DFT results

[rev-vdW-DF2] the sublimation CdI2(s) → CdI2(g), layered structure, space group P3m1, 10 formula units per primitive cell (remark: this method missed its lab check on differences between like compounds; this functional's sublimation energies depend on the pseudopotentials): static sublimation energy (no vibrations) = 137.7 kJ/mol, sublimation enthalpy at 298 K (estimated as the static energy minus 2RT) = 132.7 kJ/mol
[transition-state theory with Eckart tunneling on PW6B95-D3(BJ)//ωB97X-D3(BJ)] gas-phase oxidative addition TaHCp2 + H2O → TaH2Cp2(OH) (remark: the same calculation in ωB97M-V missed its lab check on rates; needs a change of spin, so may be far slower; may be far slower at low pressure; a path in another spin may be far faster; strong spin-orbit coupling is left out): log10 of the rate constant in cm³ molecule⁻¹ s⁻¹ (100 °C, singlet path, high-pressure limit) = -14.5, log10 of the rate constant in cm³ molecule⁻¹ s⁻¹ (200 °C, singlet path, high-pressure limit) = -14.4, log10 of the rate constant in cm³ molecule⁻¹ s⁻¹ (300 °C, singlet path, high-pressure limit) = -14.3, log10 of the rate constant in cm³ molecule⁻¹ s⁻¹ (400 °C, singlet path, high-pressure limit) = -14.2
[PBE0-D3(BJ)//ωB97X-D3(BJ)] the gas-phase abstraction WH2Cp2 + F → WHCp2 + HF (remark: the same calculation in ωB97M-V missed its lab check on transition metals' reaction enthalpies; strong spin-orbit coupling is left out): reaction enthalpy at 298 K = -252.7 kJ/mol
[r²SCAN] AlRh in Pm-3m, dissolved Mg, rich limits set by the pure elements or spontaneous vacancies, ignoring other compounds (remark: this method missed its lab check): equilibrium activation energy of diffusion by Al vacancies, from its most stable site (Rh-rich) = 2.29 eV, equilibrium activation energy of diffusion by Al vacancies, from its most stable site (Al-rich) = 4.07 eV
[r2SCAN ΔSCF on r2SCAN+rVV10 geometries] α-cristobalite SiO2(101) with 4.9 F per nm², C atom (bonded to 2 H, N and C; C-N 1.49 Å, C-C 1.52 Å) of intact adsorbed Hf(NEtMe)4, coverage 0.61 per nm² (remark: not checked against measurements): core-level C 1s binding-energy shift (relative to C bonded to 2 H, N and C in gaseous Hf(NEtMe)4) = 1.06 eV, initial-state part of the C 1s shift (relative to C bonded to 2 H, N and C in gaseous Hf(NEtMe)4) = 1.75 eV, final-state (screening) part of the C 1s shift (relative to C bonded to 2 H, N and C in gaseous Hf(NEtMe)4) = -0.69 eV
[LAK on r2SCAN geometries] AlP (F-43m) with Te replacing 3.12% of the P atoms (7.6×10²⁰ cm⁻³), periodic array of neutral dopants, at the undoped r2SCAN lattice, no spin-orbit coupling (remark: not checked against measurements): number of free electrons per dopant = 1
[TASK] Cu_i near the SiO2/Si3N4 interface, 0.5 Å into the amorphous SiO2 from interface 2, bonded to 2 N + 2 O at charge +2, bonded to 1 N + 1 O + 2 Si at charge -1 (remark: one site in one model; not converged with the cell's size; its depth differs with its charge; the same calculation in HSE06 missed its lab check): effective correlation energy U (charge 0) = 0.37 eV
[PBEsol] amorphous InGaZnO4 with 6.9 OH per nm², band of the O-H stretch of OH bonded to Al and In (one mode per cell) at the reacting site before the step O-H* + O-AlMe2* → (O)2AlMe* + CH4 (earlier: AlMe3 monomer binds at O-H and loses Me as CH4), 1.2 nm² cell (remark: one small patch, and a learned potential made the glass): mean length of the stretching bonds = 0.970 Å
[r²SCAN] Be-substituted InAlP2 (P-4m2, 12.5% of the In sublattice, dopant concentration 1.4×10²¹ cm⁻³), ordered alloy, periodic array of neutral dopants, at the undoped r2SCAN lattice, no spin-orbit coupling (remark: not checked against measurements): energy of the conduction valley at 0.21 of the way from Γ to Z relative to the band edge (undoped host) = 0.133 eV, change on doping in the energy of the conduction valley at 0.21 of the way from Γ to Z relative to the band edge = -0.026 eV, energy of the conduction valley at R relative to the band edge (undoped host) = 0.264 eV, change on doping in the energy of the conduction valley at R relative to the band edge = -0.014 eV
[r2SCAN with half a core hole] amorphous indium gallium zinc oxide with an atomic ratio of In:Ga:Zn = 10:1:1, O atom (neighbours Zn at 1.86 Å (which has 4 O), In at 2.08 Å (6 O), In at 2.14 Å (4 O); 2.7 Å from the defect) at an O vacancy (charge 0; the missing O was bonded to 2 In, 1 Ga and 1 Zn; nearest metals In at 1.4 Å, Ga at 1.7 Å, In at 2.5 Å, Zn at 2.6 Å and In at 3.5 Å), 1 eV broadening, energy scale calibrated to ZnO's measured peak (remark: such values missed their lab check; a learned potential made the glass): onset of the O K-edge absorption (where the cross-section reaches 0.25 Mb) = 531.21 eV, centroid of the O K-edge absorption (over 528 to 548 eV) = 538.49 eV, peak energy of the O K-edge absorption (1st of 3 peaks) = 533.1 eV, peak energy of the O K-edge absorption (2nd of 3 peaks) = 535.2 eV, peak energy of the O K-edge absorption (3rd of 3 peaks) = 539.2 eV
[HSE06 ΔSCF] SiO2 on Si(001), O atom (bonded to 1 Si at 1.62 Å and 1 Sb at 1.98 Å with an angle of 135°; bonded to the added Sb; 1.7 Å into the amorphous SiO2 from the interface) at a Si dangling bond (backed by three O) with Sb in place of the Si (charge 0; 3.0 Å into the amorphous SiO2 from the interface) in a stack (remark: atoms' shifts narrowly missed their lab check; one small model of the interface): core-level O 1s binding-energy shift (relative to the same atom without the defect) = -0.87 eV
[r²SCAN] amorphous indium gallium zinc oxide with an atomic ratio of In:Ga:Zn = 2:1:3, In atom (neighbours O at 2.03, 2.05, 2.11 and 2.12 Å; nearest metal Zn at 3.15 Å; 2.53 Å from the defect) at interstitial H (charge +1; as a hydroxyl; nearest metals In at 2.5 Å, In at 2.7 Å, In at 2.8 Å, Zn at 2.9 Å and Zn at 3.1 Å) (remark: not checked against measurements; a learned potential made the glass; without the cell's charged background, about 0.2 eV higher per unit of positive charge; with the core hole its sign may differ): initial-state In 1s binding-energy shift (relative to its element's mean in the defect-free film) = 0.59 eV, initial-state In 1s binding-energy shift (relative to the same atom without the defect) = 0.32 eV
[r2SCAN+rVV10] RuO4 adsorbed on bare TiN(111), ending in Ti, coverage 1.08 per nm², intact (remark: this method missed its lab check; partly dissociated, with a bond stretched by over 18%; may include a change of the slab's magnetic state; the slab's magnetism is unchecked; the slab's magnetism is probably much exaggerated; at best metastable, as a reacted form is lower in r2SCAN+rVV10): adsorption energy (negative if bound) = -12.25 eV
[r2SCAN on HSE06 geometries] monoclinic HfO2 in P21/c, In on Hf's site next to Nb on Hf's site, charge +1, spin 1/2, about C1 symmetry, nucleus: O with 3 Hf at 2.04 to 2.15 Å, 2.73 Å from the atom with the most spin: quadrupole coupling eQVzz/h of ¹⁷O = -1.59 MHz, net spin on the atom (in its Voronoi cell) = 0.081 electrons
[B3LYP-D4/C-PCM] intermediate in the aqueous cleavage of the Y-O bond of Y(OH)2(H2O)-OY(OH)2(H2O) (a cluster model of Y2O3) by HF with H3O⁺, 3 further explicit waters, etchant at 1 mol/L, its parts already together, a path on which the metal first binds the new group; at this point: with the bond whole and a new group other than water on the metal: Y-O distance (bond to the leaving group) = 2.271 Å, Y-F distance (new bond) = 2.122 Å, angle between the new bond and the bond to the leaving group = 163 degrees
[LAK on r2SCAN geometries] amorphous In-Zn oxide (In:Zn = 1:5), O atom (bonded to 4 Zn at 1.92 to 2.11 Å), defect-free, quenched sample 4 (remark: such values missed their lab check; a learned potential made the glass): quadrupole coupling C_Q of ¹⁷O = -1.91 MHz
[DD-PBE0 on HSE06 geometries] diamond cubic Si in Fd-3m, (In(Si)–Au(Si)) defect complex, charge -1, spin 1/2, about Cs symmetry, nucleus: Si with 3 Si at 2.32 to 2.36 Å and 1 Au at 2.38 Å, with the most spin, mean of 2 alike: net spin on the atom (in its Voronoi cell) = 0.167 electrons
[r2SCAN-D4//ωB97X-D3(BJ)] gas-phase dissociative ionization e⁻ + Cr(CO)4(SMe2) → Cr(CO)4⁺ + Me2S + 2 e⁻ (remark: not checked against measurements; a ground state's spin is unsure): thermochemical threshold energy at 0 K = 9.31 eV
[r²SCAN] AlCTa2 in P63/mmc, diffusion of interstitial Ni (remark: not checked against measurements): migration barrier (within the (001) plane) = 1.01 eV, upper bound on the migration barrier (in all three dimensions) = 7.31 eV, solution energy at the highest saddle (against bulk Ni) = 0.98 eV
[r2SCAN+rVV10] HF-adsorbed β-Si3N4(0001) (rearranged, initially clean, 6.0 molecules/nm²), removal of one surface atom as SiF4(g), 1.50 nm² cell (remark: not checked against measurements; a rebuilt layer, which a real surface needn't reach; an upper bound): removal energy (at the easiest site found, with any ligands taken from the surface) = 8.90 eV
[r²SCAN] amorphous indium gallium zinc oxide with an atomic ratio of In:Ga:Zn = 2:3:1, Ga atom (bonded to 5 O; 3.71 Å from the defect) at interstitial H (charge -1; as H on metal; nearest metals Ga at 1.6 Å, In at 1.9 Å, Ga at 2.9 Å, In at 3.3 Å and Ga at 3.4 Å) (remark: such values missed their lab check; a learned potential made the glass; usually not the lowest form at this charge; includes a lasting rearrangement of the glass): quadrupole coupling C_Q of ⁷¹Ga = -10.5 MHz, field-gradient asymmetry η = 0.58
[r2SCAN on HSE06 geometries] rutile O2Ti in P42/mnm, (H(i)–H(i)) defect complex, charge 0, spin 1, about C1 symmetry, nucleus: O with 3 Ti at 1.87 to 2.03 Å, 7.12 Å from the atom with the most spin (remark: in a test radical the isotropic part was over 25% off the all-electron value): isotropic ¹⁷O hyperfine coupling a = 1.84 MHz, axial ¹⁷O hyperfine coupling b (A∥ = a + 2b) = -0.99 MHz
[B3LYP-D4/C-PCM with no outer waters] aqueous [Mn(C2H5O7P2)(OH)(H2O)3]⁻ ion, octahedral, quintet, ligand bound by 2 phosphoryl O, protonated at alcohol O and phosphoryl O; ligand, in any protonation state: 1-hydroxyethane-1,1-diphosphonate: O-H bond length of the most positive H = 0.972 Å, zero-point energy = 484.7 kJ/mol, coordination number of Mn = 6
[LAK on r2SCAN geometries] GaN (hexagonal, P63mc) with 6.25% Hg occupancy on the Ga site (2.7×10²¹ cm⁻³), periodic array of neutral dopants, at the undoped r2SCAN lattice, no spin-orbit coupling (remark: not checked against measurements; the valence band edge is ill-defined): calculated mean energy of the lowest minority-spin impurity band in the gap (above the valence band edge) = 0.12 eV, calculated bottom of the lowest minority-spin impurity band in the gap (above the valence band edge) = -0.12 eV, calculated top of the lowest minority-spin impurity band in the gap (above the valence band edge) = 0.91 eV, filling of the lowest minority-spin impurity band in the gap = 85 %, share on Hg of the lowest minority-spin impurity band in the gap = 18 %, share on Hg's neighbors of the lowest minority-spin impurity band in the gap = 49 %